r2SCAN meta-GGA predicts that the MgPt3O6 (021) surface in #65 has an energy of adsorption of H2O at a metal or metalloid ion site of -1.15 eV.